DFT-PBEsol gives I substituting for S (site 1 of 2) in Zn5S4Te in I-4m2 (25% I) (remark: doubtful) a M_tot per cell of 0.102 μ_B and a highest spin moment of any atom of 0.027 μ_B.

DFT-PBE predicts that a neutral v_Mg center in wurtzite magnesium telluride in P6₃mc (36-atom supercell at -0.5% (0001) epitaxial strain) has a M_tot per cell of 2 μ_B and a highest spin moment of any atom of 0.201 μ_B.

DFT-PBEsol gives a neutral v_Li center in FeLiF₃ in P2₁3 (cell size N_atoms = 40) a M_tot per cell of 33 μ_B and a highest spin moment of any atom of 3.769 μ_B.

mBJ gives a N_O center (next to 1 La and 2 Y) in lanthanum yttriate in Cm (x_N = 11.1%) a M_tot per cell of 1 μ_B and a highest spin moment of any atom of 0.546 μ_B.

DFT-PBEsol predicts that an Ag_Ca center in anhydrite (calcium sulphate) in Cmcm (on 1 of 8 sublattice sites) has a M_tot per cell of 1 μ_B and a highest spin moment of any atom of 0.430 μ_B.

PBE+D3(BJ) gives an Al_Ge center (site 2 of 2) in α-germanium(IV) nitride (on 1 of 12 sublattice sites) (remark: doubtful) a M_tot per cell of 0.000 μ_B and a highest spin moment of any atom of 0.000 μ_B.

DFT-PBE gives a Mn_Si center in SiGe in P6̄m2 (on 1 of 18 sublattice sites) a M_tot per cell of 3 μ_B and a highest spin moment of any atom of 3.122 μ_B.

DFT-PBEsol gives a neutral v_La center (next to 1 N and 3 O) in Al₃La₃N₂O₆ in Cm (cell size N_atoms = 28) a M_tot per cell of 3 μ_B and a highest spin moment of any atom of 0.927 μ_B.

DFT-PBEsol predicts that a neutral Ge vacancy in SnGeO4 in P2/c (24-atom cell) has a M_tot per cell of 4 μ_B and a highest spin moment of any atom of 0.606 μ_B.

DFT-PBEsol predicts that a C_N center (site 4 of 6) in AlInN₂ in Cm (on 1 of 18 sublattice sites) has a M_tot per cell of 1 μ_B and a highest spin moment of any atom of 0.297 μ_B.

DFT-PBEsol predicts that a neutral Hᵢ center in Al₂Ru in I4/mmm (cell size N_atoms = 27) (remark: doubtful) has a M_tot per cell of 0.001 μ_B and a highest spin moment of any atom of 0.000 μ_B.

DFT-HSE06 predicts that a Sb_Te center in Cd₃SSeTe in P3m1 ((0001) biaxial strain ε∥ = -1.5% (ordered-cell indexing), 1 of 4 sublattice sites) (remark: doubtful) has a M_tot per cell of 0.001 μ_B and a highest spin moment of any atom of 0.000 μ_B.

PBE+D3(BJ) predicts that a neutral Csᵢ center in ZnCdCs₆Br₁₀ in I4̄2m (cell size N_atoms = 36) has a M_tot per cell of 1 μ_B and a highest spin moment of any atom of 0.493 μ_B.

r2SCAN+rVV10 predicts that a Mn_Al center (site 2 of 3) in Ga₂InAl₃N₆ in P1 (on 1 of 9 sublattice sites) has a M_tot per cell of 4 μ_B and a highest spin moment of any atom of 3.164 μ_B.

SCAN gives a neutral Cuᵢ center in Ge₂Si₅ in Imm2 (cell size N_atoms = 28) (remark: doubtful) a M_tot per cell of 0.104 μ_B and a highest spin moment of any atom of 0.017 μ_B.

DFT-r2SCAN gives an As_Se center (next to 3 Bi) in a sheet of Bi₃SbSe₃Te₃ (on 1 of 6 sublattice sites) (remark: doubtful: the moment doesn't fit the electron count, so bands are partly filled on this k-mesh) a M_tot per cell of 0.778 μ_B and a highest spin moment of any atom of 0.122 μ_B.